Cu2MgO4 (Fd-3m)
functional: r2SCAN+U
density: 5.01 g/cm³

V2Mo6MnFe (R3m, No. 160)
functional: DFT (r2SCAN)
bulk modulus: 197 GPa

(001) Zn4Ga2Te5 surface (I41/amd, No. 141)
functional: r2SCAN+rVV10
surface energy: 0.6 J/m²

lead scandium niobate (Pa-3, No. 205)
functional: r2SCAN with the gap of HSE06, with independent particles
film's extinction coefficient k at 193 nm: 1.63
film's refractive index n at 193 nm: 2.41

Cs3Sc(BO3)2 (P21, No. 4)
functional: DFT (r2SCAN)
shear modulus: 8 GPa
Young's modulus: 23 GPa

normal spinel magnesium gallate
functional: DFT (r2SCAN)
net moment: 0.0 μB per atom

Bi4CuSnIr7Se11 (R3), temperature: 600, bands: hse06, carriers: electrons, doping: 19
functional: AMSET without the carriers' screening of phonons (r2SCAN's bands fitted to HSE06's, with spin-orbit coupling)
mobility of electrons at 600 K by AMSET: 27 cm²/(V s)
mobility of electrons at 600 K by AMSET along the second-best axis: 24 cm²/(V s)
share of polar phonons in the pure crystal's scattering of electrons at 600 K: 97 %
rate at which polar phonons scatter electrons in the pure crystal at 600 K: 67.8 per ps
mobility with 10¹⁹ electrons per cm³ at 600 K by AMSET: 24 cm²/(V s)
conductivity with 10¹⁹ electrons per cm³ at 600 K by AMSET: 39 S/cm

K4MgP14 (P2/c, No. 13)
functional: LAK
density: 1.89 g/cm³
energy above competing phases: 17 meV/atom

Sc4Ga4Ti7GeNb4Sb4O48 (Cm, No. 8)
functional: r2SCAN with the gap of HSE06, with independent particles
film's extinction coefficient k at 193 nm: 1.14
film's refractive index n at 193 nm: 2.18

Mg5Ag2P4 (I-42m, No. 121)
functional: DFT (r2SCAN)
bulk modulus: 66 GPa

Mg6HgZn3 (P63mc, No. 186)
functional: r2SCAN, for the best-conducting or the mean polarisation
energy of the lowest plasmon for the best-conducting or the mean polarisation: 11.03 eV

La3Ti2Ge2Si2N11 (Pba2, No. 32)
functional: DFT (r2SCAN)
density: 5.12 g/cm³
cohesive energy: 5.82 eV/atom